Calculated properties

r2SCAN gives an In atom (bonded to 5 O; 3.18 Å from the defect) at interstitial H (charge +1; as a hydroxyl; nearest metals Ga at 2.5 Å, Zn at 2.6 Å, Zn at 2.7 Å, In at 2.7 Å and Zn at 3.1 Å) in amorphous InGaZnO4 (remark: not checked against measurements; a learned potential made the glass; without the cell's charged background, about 0.2 eV higher per unit of positive charge; with the core hole its sign may differ) an initial-state ΔBE(In 1s) vs. the In mean in the defect-free film of -0.39 eV and an initial-state ΔBE(In 1s) vs. the same atom without the defect of -0.05 eV.